Computed values

TiSnS4 in I-4, no. 82, aluminum on the titanium site (Al_{Ti}), sublattice concentration 1/5 / PBEsol / substitution energy E_sub 1.7 eV
Nb3Al5 in P4/mmm, no. 123, gallium on the aluminum site (Ga_{Al}) (next to 6 Al and 6 Nb), sublattice concentration 1/20 / HSE06 / substitution energy E_sub 0.1 eV
CoAl2 in P4/mmm, no. 123, lead on the aluminum site (Pb_{Al}), sublattice concentration 1/16 / PET-OMat-S (machine-learned potential) / substitution energy E_sub 2.1 eV
BeAg2SiTe4 in I-4, no. 82, tin on the silicon site (Sn_{Si}), sublattice concentration 1/4 / r2SCAN / substitution energy E_sub -0.2 eV
PbSe2 (lead diselenide) in I4/mcm, no. 140, bismuth on the selenium site (Bi_{Se}), sublattice concentration 1/16 / optB88-vdW (remark: doubtful: it includes the strain energy of another functional's geometry) / substitution energy E_sub 1.0 eV
In4SbTe3 in I4/mmm, no. 139, bromine on the tellurium site (Br_{Te}) (site 2 of 2), sublattice concentration 1/12 / OFR2 (remark: doubtful: it includes the strain energy of another functional's geometry) / substitution energy E_sub -0.5 eV
Hf2SnGeO8 in Pm, F substituting for O (site 5 of 8), 1 in 16 / HSE06 (remark: doubtful: it includes the strain energy of another functional's geometry) / substitution energy E_sub 1.0 eV
Sc4RhPt2Pd in R-3m, Zn substituting for Pt, 1 in 8 / BEEF-vdW / substitution energy E_sub 1.7 eV
pyrite-type SiN2, fluorine on the nitrogen site (F_{N}), sublattice concentration 1/16 / r2SCAN / substitution energy E_sub -0.2 eV
rock-salt scandium monosulphide, zinc on the scandium site (Zn_{Sc}), sublattice concentration 1/16 / r2SCAN (remark: doubtful: it includes the strain energy of another functional's geometry) / substitution energy E_sub 3.0 eV
Cu3P (tricopper phosphide) in P63cm, no. 185, arsenic on the phosphorus site (As_{P}), sublattice concentration 1/6 / HSE06 / substitution energy E_sub 0.3 eV
Co2AlGe in P4/mmm, In substituting for Ge, 1 in 8 / PET-OMat-S (machine-learned potential) / substitution energy E_sub 0.7 eV
BeZn3O4 in Pmn21, no. 31, cadmium on the zinc site (Cd_{Zn}) (site 2 of 2), sublattice concentration 1/12 / HSE06 (remark: doubtful: it includes the strain energy of another functional's geometry) / substitution energy E_sub 1.4 eV
AuCu in R-3m, Ni substituting for Au, 1 in 16 / PBEsol / substitution energy E_sub 0.1 eV
Cd2ZnWO6 in P21/c, no. 14, antimony on the zinc site (Sb_{Zn}), sublattice concentration 1/4 / SG4 (remark: doubtful: it includes the strain energy of another functional's geometry) / substitution energy E_sub 2.0 eV
Al6P5As in C222, no. 21, zinc on the aluminum site (Zn_{Al}) (next to 1 As and 3 P), sublattice concentration 1/24 / MACE-MPA-0 (machine-learned potential) / substitution energy E_sub 0.7 eV
Ni5InTe in P4/mmm, no. 123, selenium on the tellurium site (Se_{Te}), sublattice concentration 1/4 / r2SCAN / substitution energy E_sub -0.1 eV
AuNi5Te8 in I-4m2, no. 119, platinum on the nickel site (Pt_{Ni}) (4-fold site), sublattice concentration 1/10 / MS1 (remark: doubtful: it includes the strain energy of another functional's geometry) / substitution energy E_sub -0.5 eV
In3Ga2P2As3 in Cm, no. 8, selenium on the phosphorus site (Se_{P}) (next to 2 Ga and 2 In), sublattice concentration 1/6 / LDA (remark: doubtful: it includes the strain energy of another functional's geometry) / substitution energy E_sub 0.2 eV
Ga8Se3S5 in P1, no. 1, chlorine on the selenium site (Cl_{Se}) (site 1 of 3), sublattice concentration 1/6 / PBEsol+D3(BJ) (remark: doubtful: it includes the strain energy of another functional's geometry) / substitution energy E_sub 0.5 eV
AgHg2AlSe4 in I-42m, Ga substituting for Hg, 1 in 8 / r2SCAN+SOC (remark: doubtful: it includes the strain energy of another functional's geometry) / substitution energy E_sub -0.1 eV
YIr2Si2 in Cmme, Hf substituting for Y, 1 in 6 / LAK (remark: doubtful: it includes the strain energy of another functional's geometry) / substitution energy E_sub 1.1 eV
B2 PdAl in Pm-3m, Mn substituting for Pd, 1 in 16 / r2SCAN-L (remark: doubtful: it includes the strain energy of another functional's geometry) / substitution energy E_sub 1.3 eV
HfRh4Zn2Si in P4/mmm, Sb substituting for Si, 1 in 4 / PBEsol / substitution energy E_sub 1.5 eV